Computed values

CsVMo2O8 (P-3m1), (10-10) surface, 4.9 Å film by DFT-r2SCAN => mean distance to the nearest neighbour 1.820 Å, distance between the film's outermost nuclei 3.507 Å, shortest distance between two atoms 1.703 Å
SrMgGe (Pnma), Bi substituting for Ge, 1 in 8 by DFT-PBEsol => theoretical gap between filled and empty levels 0.000 eV
BaPdP (I41md) by WC (remark: doubtful: it includes the strain energy of another functional's geometry) => formation energy -1.02 eV per atom
NbTa3TiC5 (Cm), neutral V_C center (next to 1 Nb and 5 Ta), 30 atoms/cell by optB88-vdW => density of states within about 0.4 eV of the Fermi level 0.313 states/eV per atom
Co2Fe2Mn3(11-20) slab (R-3m), d_slab = 3.6 Å by DFT-HSE06 => magnetic moment 3.07 μB per atom
Au3PdNi3La2 (Cm) by DFT-HSE06 => theoretical band gap 0.00 eV
VS (P-6m2), neutral B_i center, 36 atoms/cell by DFT-r2SCAN => largest shift of a host atom 0.137 Å
PdYMg, slab cut parallel to the (001) plane, thickness ≈ 13 Å, indices referred to the ordered cell, La substituted for the outermost Y by DFT-HSE06 => work function 2.70 eV
BaSn2Ge2 (I4/mmm), (100) surface, 4.9 Å film by DFT-r2SCAN => surface energy 0.38 J/m²
Ni7Fe5 (C2/m) by DFT-PBEsol => longitudinal speed of sound in a polycrystal 6.184 km/s, transverse speed of sound in a polycrystal 3.249 km/s, elastic Debye temperature 490.2 K
AlRbPH(11-20) slab (P6_3mc), d_slab = 4.0 Å by DFT-r2SCAN => electron affinity 1.19 eV
Sc3CuZn3Si2 (P31m) by DFT-PBEsol => density of states within about 0.4 eV of the Fermi level 0.317 states/eV per atom
ZnSn2BeTe4 (P-1) by DFT-PBEsol => density of states within about 0.4 eV of the Fermi level 0.279 states/eV per atom
WNbSi3C5 (P3m1), neutral V_Si center (site 3 of 3), relative to the pure elements, supercell of 40 atoms by DFT-PBEsol => formation energy 6.03 eV
NaCsC2 (Pbcm), Si_C center (5-fold site), 1 out of 16 by DFT-r2SCAN => theoretical widest gap near the Fermi level 2.696 eV, theoretical gap between filled and empty levels 2.696 eV
MgCuAs, (11-20) film, about 8 Å thick (on the ordered crystal's own axes), with Cd for the outermost Mg by HSEsol+SOC => theoretical band gap 0.67 eV